Simulation summary

## monoclinic CoSi (cobalt silicide) (C2/m)
r²SCAN results
mean distance from Si to its 6 nearest neighbours: 2.334 Å

## monoclinic CoIr2PdSi4 (cobalt iridium palladium silicide) (Pm)
r²SCAN results
mean distance from Si to its 6 nearest neighbours: 2.445 Å